DFT results

- (100) ordered Sn<sub>0.25</sub>Ge<sub>0.75</sub> surface [C2, #5], slab thickness 10.4 Å, H-passivated: BEEF-vdW ionization potential (IP) 4.70 eV
- NaAg2TlSe2 [P-3m1], (11-20) surface, 8.9 Å film: r2SCAN ionization potential (IP) 4.69 eV
- (100) ordered Ga<sub>0.8</sub>Al<sub>0.2</sub>P<sub>0.8</sub>As<sub>0.2</sub> surface [I-4m2, #119], slab thickness = 7.8 Å: r²SCAN+D3(BJ) ionization potential (IP) 5.53 eV
- HgSe (mercuric selenide), 2D sheet: HSE06 ionization potential (IP) 5.54 eV
- (010) TiSnS<sub>4</sub> surface [P2<sub>1</sub>/c, #14], slab thickness = 9.2 Å: r2SCAN ionization potential (IP) 5.51 eV
- Mn2CoO6 [P-31m], sheet, 1 layer: r²SCAN+D3(BJ) ionization potential (IP) 8.47 eV
- CuAsSe<sub>2</sub> [Pnma, #62], 2D sheet, 2L: TASK ionization potential (IP) 4.48 eV
- AuSnSbTe3 [P21/m], (010) surface, 8.6 Å film: HSE06 ionization potential (IP) 4.95 eV
- SiBiTe<sub>3</sub>, neutral missing tellurium atom in a sheet, 30-site supercell: r2SCAN (remark: doubtful) ionization potential (IP) 5.38 eV
- Ag<sub>2</sub>SO<sub>3</sub> (silver sulphite) [P2<sub>1</sub>/c, #14], (001) surface plane, slab thickness = 14.1 Å: HSE06 ionization potential (IP) 6.68 eV
- (11-20) FrScSe<sub>2</sub> surface [P6<sub>3</sub>/mmc, #194], slab thickness = 8.0 Å: vdW-DF2 ionization potential (IP) 4.27 eV
- GaSb (gallium(III) antimonide) [R-3m, #166], (11-20) surface plane, slab thickness = 8.7 Å: r²SCAN+SOC ionization potential (IP) 4.69 eV; vs observed: GaSb (F-43m): ionisation energy 4.91 eV
- (110) BaRuCoO<sub>5</sub> surface [C2/c, #15], slab thickness = 10.4 Å: r2SCAN (remark: doubtful) ionization potential (IP) 4.12 eV
- (100) ordered Mg<sub>0.4</sub>Cd<sub>0.2</sub>Zn<sub>0.4</sub>Te surface [I-4m2, #119], slab thickness = 4.4 Å: TM ionization potential (IP) 5.55 eV
- (100) ordered Cd<sub>0.4</sub>Zn<sub>0.6</sub>S<sub>0.8</sub>Se<sub>0.2</sub> surface [I-4m2, #119], slab thickness = 3.9 Å: AM05 ionization potential (IP) 5.70 eV
- (001) MnBiSe<sub>2</sub>Br surface [Pnma, #62], slab thickness = 12.7 Å: HSE06 (remark: not the ground state) ionization potential (IP) 5.08 eV
- Ca<sub>2</sub>NF (calcium nitride fluoride) [Fd-3m, #227], (001) surface plane, slab thickness = 12.3 Å: r²SCAN+D3(BJ) ionization potential (IP) 2.95 eV
- (100) Pb<sub>2</sub>SnS<sub>3</sub> surface [Immm, #71], slab thickness = 4.1 Å: TPSS ionization potential (IP) 4.77 eV
- InGa<sub>2</sub>TeSe<sub>2</sub> [Cm, #8], 2D sheet, 2L: r²SCAN+D3(BJ) (remark: doubtful) ionization potential (IP) 5.26 eV
- (11-20) BaMgBiH surface [P3m1, #156], slab thickness = 7.2 Å: MS-PBEl ionization potential (IP) 4.11 eV
- (101) Cs<sub>2</sub>SeF<sub>4</sub>Cl<sub>2</sub> surface [I4/m, #87], slab thickness = 11.6 Å: LDA ionization potential (IP) 6.37 eV
- Rb2ZrCl4Br2 [C2/m], (010) surface, 7.2 Å film: PBEsol ionization potential (IP) 6.98 eV
- SrPtO3 [Cmcm], (110) surface, 6.1 Å film: r2SCAN ionization potential (IP) 4.26 eV
- ordered Cd<sub>0.5</sub>Zn<sub>0.5</sub>S, slab cut parallel to the (110) plane, thickness ≈ 10 Å, indexed as {21-30} in the underlying hexagonal cell: PBEsol ionization potential (IP) 5.90 eV
- KICl<sub>2</sub> (potassium dichloroiodate(I)) [C2/c, #15], (001) surface plane, slab thickness = 17.3 Å: LDA ionization potential (IP) 6.38 eV
- Cu2O [P43212], (101) surface, 10.5 Å film: vdW-DF2 (remark: doubtful: the cells may differ in a second way, such as a distortion that only some of them made, so their differences needn't come from the stated change) ionization potential (IP) 5.40 eV; vs observed: Cu2O (Pn-3m): ionisation energy 5.4 eV
- (100) ordered In<sub>0.8</sub>Ga<sub>0.2</sub>As surface [I-4m2, #119], slab thickness = 8.5 Å: r²SCAN+D3(BJ)-ATM ionization potential (IP) 5.12 eV
- (11-20) Rb<sub>3</sub>OI surface [P6<sub>3</sub>/mmc, #194], slab thickness = 11.6 Å: HSEsol+SOC ionization potential (IP) 2.46 eV
- RbNaHgF6 [P312], (11-20) surface, 8.8 Å film: vdW-DF3-opt1 ionization potential (IP) 7.83 eV
- hexagonal La2O2S [P-3m1], (11-20) surface, 6.0 Å film: HSE06@PBE ionization potential (IP) 4.68 eV
- (110) Y<sub>2</sub>V<sub>2</sub>O<sub>7</sub> surface [C2/m, #12], slab thickness = 10.7 Å: r2SCAN ionization potential (IP) 3.25 eV
- (010) α-osmium tetraphosphide surface, slab thickness = 9.3 Å: r²SCAN+SOC ionization potential (IP) 5.56 eV